| Crystal | Space group | Case | Method | Remark | Result |
|---|---|---|---|---|---|
| rhombohedral NaTaMoO₆ | R3 | - | r²SCAN | - | volume per atom 13 A^3/atom |
| Ni3CdInS2 | R-3m | pair: Cd In | a learned potential | - | energy change ΔE for the most favourable interchange of two atoms with a machine-learned force field 0.01 eV; ML-potential energy of the most stable other small-cell ordering relative to this one -4 meV atom⁻¹ |
| rhombohedral Li₅Zn₄Ta₇O₂₄ | R3 | - | r²SCAN | - | ρ 7.56 g cm⁻³; energy relative to competing phases 34 meV atom⁻¹; cohesive energy per atom 6.12 eV atom⁻¹ |
| K2NiF4-type Ca₂GeO₄ | I4/mmm | - | r²SCAN, averaged at 300 K | - | average hole effective mass 1.42 m0 |
| trigonal CoNiSb₂ | P3̄m1 | - | r²SCAN | - | ρ 8.92 g cm⁻³; energy relative to competing phases 39 meV atom⁻¹; cohesive energy per atom 3.73 eV atom⁻¹; total density of states (TDOS) at EF 0.55 per eV per atom |
| MgNi2Sb | Fm-3m | compare: mixture | BEEF-vdW against the same mixture | - | formation energy from competing phases (BEEF-vdW) 59 meV atom⁻¹ |
| Ti2ZnN | P63/mmc | - | r²SCAN | - | volume per atom 13 A^3/atom |
| orthorhombic CdAlSbSe | Pmn2₁ | - | HSE06 | - | theoretical minimum direct band gap 1.48 eV |
| tetragonal KBiTi2O6 | P4mm | - | r²SCAN | - | volume per atom 12 A^3/atom |
| tetragonal Li₂InSn₄ | P4/mbm | - | r²SCAN | - | net magnetic moment μ 0.0 μB/atom |
| orthorhombic KCuAl₂Se₄ | Ama2 | - | r²SCAN+rVV10 | or more | hole effective mass in the heaviest direction 50 m0 |
| orthorhombic Cs₂SiSb₂ | Ibam | - | r²SCAN, of the electrons alone, at long wavelengths | - | linear birefringence 0.692; real part of the refractive index 2.519 |